Calculated properties

[DFT-HSE06] AcAs (#225): calculated band gap = 0.44 eV
[DFT-r2SCAN] Fe5Si3(11-22) (#193): surface energy = 1.92 J/m²